DFT results

Crystal	Symmetry	System	Functional	Remark	Substitution energy E$_{sub}$ [eV]
BaZrO$_{3}$	I4/mcm, No. 140	point defect Cl$_{\mathrm{O}}$ (site 1 of 2), 1 in every 18 substituted	SevenNet-0 (machine-learned potential)	-	3.0
Sn$_{3}$SiO$_{8}$	Cmmm, No. 65	point defect Cl$_{\mathrm{O}}$ (next to 1 Si and 2 Sn), 1 in every 16 substituted	DFT (PBE)	-	3.6
MoSeTe	P-6m2	P substituting for Te, 1 in 8	rev-vdW-DF2	-	0.4
NbHf2S2Te4	P3m1	Sb substituting for S (next to 3 Hf), 1 in 8	PBE+D3(BJ)	-	2.6
Sn3PbSe4	Pm-3m	Cu substituting for Sn, 1 in 12	DFT-LDA	doubtful: it includes the strain energy of another functional's geometry	1.7
SnSi5	P3m1	Mg substituting for Si (site 2 of 5), 1 in 20	r2SCAN+rVV10	-	1.5
ilmenite-type MgSnO$_{3}$	-	point defect Ga$_{\mathrm{Mg}}$, 1 in every 8 substituted	PET-OMat-S+D3(BJ) (machine-learned potential)	-	2.7
Mo2SeTe3	P3m1	Cl substituting for Te (site 1 of 3), 1 in 12	rev-vdW-DF2	-	-0.3
Ge3N4	I-43d	C substituting for N, 1 in 16	DFT (PBEsol)	-	2.5
Hf$_{3}$S$_{5}$Se	P3m1, No. 156	point defect As$_{\mathrm{S}}$ (site 1 of 5), 1 in every 20 substituted	PBE+D3(BJ)	-	2.7
HgCdZn$_{2}$S$_{4}$	P3m1, No. 156	point defect Ga$_{\mathrm{Zn}}$ (site 2 of 2), 1 in every 8 substituted	DFT (PBEsol)	-	1.1
HgIn2Se4	I-4	Au substituting for Hg, 1 in 5	revTPSS	doubtful: it includes the strain energy of another functional's geometry	1.5
Sc2Ge2Te5	P-3m1	I substituting for Te (next to 6 Ge), 1 in 20	TPSS	doubtful: it includes the strain energy of another functional's geometry	1.0
LaCu$_{2}$Ge$_{2}$	I4/mmm, No. 139	point defect Au$_{\mathrm{Cu}}$, 1 in every 10 substituted	DFT (r2SCAN)	-	-0.1
CdHg$_{4}$Se$_{4}$Te	Imm2, No. 44	point defect Sb$_{\mathrm{Hg}}$ (site 4 of 4), 1 in every 12 substituted	DFT (r2SCAN)	doubtful: it includes the strain energy of another functional's geometry	1.5
SrLaAlO4	I4mm	Hg substituting for Al, 1 in 5	DFT (PBEsol)	-	10.1
GaBP$_{2}$	R3m, No. 160	point defect Sn$_{\mathrm{Ga}}$, 1 in every 7 substituted	PET-MAD-S 1.6+D3(BJ) (machine-learned potential)	-	1.5
WTiTe4	P-6m2	As substituting for Te (next to 3 W), 1 in 16	rev-vdW-DF2	-	0.7
TaNb$_{3}$N$_{4}$	P$\bar{6}$m2, No. 187	point defect W$_{\mathrm{Ta}}$, 1 in every 4 substituted	DFT-LDA	doubtful: it includes the strain energy of another functional's geometry	1.4
In$_{4}$Al$_{4}$P$_{4}$Sb$_{3}$As	R3m, No. 160	point defect Pb$_{\mathrm{In}}$ (next to 3 P and 1 Sb), 1 in every 8 substituted	DFT-LDA	doubtful: it includes the strain energy of another functional's geometry	1.3
MoS2	-	Br substituting for S in a sheet, 1 in 24	MACE-MPA-0 (machine-learned potential)	-	0.7
Ti$_{2}$CN	R$\bar{3}$m, No. 166	point defect S$_{\mathrm{N}}$, 1 in every 7 substituted	DFT (r2SCAN)	-	2.3
Ga$_{2}$Te$_{5}$	I4/m, No. 87	point defect Ge$_{\mathrm{Ga}}$, 1 in every 8 substituted	DFT (r2SCAN)	-	1.4
CdZnSeTe	P1, No. 1	point defect Ga$_{\mathrm{Zn}}$ (next to 1 Se and 3 Te), 1 in every 6 substituted	DFT (PBE)	doubtful: it includes the strain energy of another functional's geometry	0.8